DFT results

[HSE06 on r2SCAN geometries] amorphous InGaZnO4, Zn atom (bonded to 5 O; 3.93 Å from the defect) at an O vacancy (charge 0; the missing O was bonded to 1 In, 1 Ga and 2 Zn; nearest metals Ga at 1.8 Å, In at 2.3 Å, Zn at 2.5 Å, Zn at 2.5 Å and Zn at 3.2 Å) (remark: such values missed their lab check; a learned potential made the glass; the sign means little, as η is near 1): quadrupole coupling C_Q of ⁶⁷Zn = -15.7 MHz